{"formula": "Ta_Co substitutional defect at the coincidence interface of CoSi2(111) terminated by Si and two graphene layers", "case": "one solute atom per 1.10 nm², matched at 3:7 surface cells, rotated by 10.9°, graphene strained by 0.1% and 0.1%", "xc": "r2SCAN+rVV10", "remark": "not checked against measurements; an idealized interface, with no sites tried inside the graphene; a lower, rearranged form isn't counted", "free-surface segregation energy from its most stable form, off the lattice sites beside an empty Co site, in bulk CoSi2 (negative if bound) (solute on the CoSi2 fracture surface) [eV]": -0.75}
{"formula": "CoSi2(111) (Si-terminated)/WC-type TaN(0001) (N-terminated) CSL interface with Ti in place of Co", "case": "one solute atom per 0.86 nm², matched at 7:12 surface cells, rotated by 10.9°, TaN strained by -2.2% and -2.2%", "xc": "r2SCAN meta-GGA", "remark": "not checked against measurements; an idealized interface, with no sites tried inside the TaN; a lower structure may exist; the clean interface may be only metastable; the conductor would break within itself first; the fracture surfaces are metastable", "free-surface segregation energy from its most stable form, off the lattice sites beside an empty Co site, in bulk CoSi2 (negative if bound) (solute on the CoSi2 fracture surface) [eV]": -0.39}